| crystal | symmetry | system | method | remark | E_surf [J/m²] |
|---|---|---|---|---|---|
| cubic V2Al3 | P4_132, cubic | (110) slab, 9.4-Å-thick slab | WC | doubtful: it includes the strain energy of another functional's geometry | 2.2 |
| BaAgP | P63/mmc | (11-20) surface, 8.9 Å film | SevenNet-l3i5 (machine-learned potential) | - | 0.6 |
| monoclinic BaLa2SnO6 | P2_1/c, monoclinic | (001) slab, 13.1-Å-thick slab | r2SCAN meta-GGA | - | 1.3 |
| orthorhombic ordered TaNiGe0.5Si0.5 | Pmc2_1, orthorhombic | (110) slab, 9.8-Å-thick slab | rev-vdW-DF2 | doubtful: it includes the strain energy of another functional's geometry | 2.7 |
| tetragonal Fe4NiAl5 | P4/mmm, tetragonal | (110) slab, 6.1-Å-thick slab | r2SCAN meta-GGA | - | 1.7 |
| cubic IrRhZnGa | F-43m, cubic | (110) slab, 4.2-Å-thick slab | r2SCAN+SOC | - | 2.0 |
| monoclinic HfMnO4 | P2/c, monoclinic | (010) slab, 5.1-Å-thick slab | r2SCAN meta-GGA | not the ground state | 1.1 |
| HfRhSi | Pnma | (001) surface, 11.1 Å film | DFT (PBEsol) | - | 2.7 |
| monoclinic Zr3Zn4In2 | C2/m, monoclinic | (001) slab, 14.7-Å-thick slab | r2SCAN meta-GGA | - | 1.4 |
| tetragonal TaWGe2Si2 | P4/mmm, tetragonal | (110) slab, 11.6-Å-thick slab | DFT-LDA | doubtful: it includes the strain energy of another functional's geometry | 2.3 |
| trigonal Ta3Cu2Al3 | P3m1, trigonal | (11-20) slab, 10.9-Å-thick slab | PET-OMAD-S (machine-learned potential) | - | 1.7 |
| AlB2 | P6/mmm | (10-11) surface, 18.3 Å film | r2SCAN+D3(BJ)-ATM | - | 1.7 |
| tetragonal Y5RhPd4 | P4/mmm, tetragonal | (110) slab, 9.8-Å-thick slab | MS-B86bl | doubtful: it includes the strain energy of another functional's geometry | 1.1 |
| tetragonal MgSc2Pt2 | P4/mbm, tetragonal | (100) slab, 11.2-Å-thick slab | DFT-LDA | - | 1.9 |
| tetragonal Ti4NbGe3 | I4/mcm, tetragonal | (101) slab, 6.8-Å-thick slab | PET-OMAD-S (machine-learned potential) | - | 1.9 |
| trigonal VWAl | P3m1, trigonal | (11-20) slab, 8.7-Å-thick slab | r2SCAN meta-GGA | - | 2.7 |
| cubic Bi2Pd | Fm-3m, cubic | (110) slab, 14.3-Å-thick slab | PET-MAD-S 1.6 (machine-learned potential) | - | 0.4 |
| orthorhombic MoCoNi2Si5 | Imm2, orthorhombic | (010) slab, 7.6-Å-thick slab | DFT (PBEsol) | - | 1.8 |
| tetragonal HfCoSi | P4/nmm, tetragonal | (100) slab, 9.2-Å-thick slab | HISS | doubtful: it includes the strain energy of another functional's geometry | 2.8 |
| hexagonal Pt3Al2 | P6_3/mmc, hexagonal | (0001) slab, 13.0-Å-thick slab | SOGGA | doubtful: it includes the strain energy of another functional's geometry | 1.4 |
| orthorhombic Ru3Ga2Al | Cmmm, orthorhombic | (010) slab, 12.7-Å-thick slab | PET-OMat-S (machine-learned potential) | - | 1.6 |
| hexagonal CoV | P6_3/mmc, hexagonal | (10-10) slab, 8.1-Å-thick slab | MEAM (force field) | - | 2.4 |
| rhombohedral Pd3S2 | R32, rhombohedral | (10-11) slab, 8.7-Å-thick slab | optB88-vdW | doubtful: it includes the strain energy of another functional's geometry | 0.8 |
| hexagonal TiCuAl | P-6m2, hexagonal | (11-20) slab, 6.3-Å-thick slab | HSEsol | doubtful: it includes the strain energy of another functional's geometry | 2.1 |